Computed values

crystal, system, theory, BSE core-exciton binding energy of the first N K-edge peak [eV], N K-edge linear dichroism [Mb]
β-Si3N4, "element: N, site: N1", BSE on r²SCAN, -0.7, 1.72